A two-dimensional structure of Zr4S5Se3 was studied in RPBE, where its electron affinity χ equals 5.2 eV. Within PBEsol, Ni6AuCu2Sn3 (Immm) (-1% biaxial strain in the (100) plane) is found to have an atomic volume of 13 Å³/atom.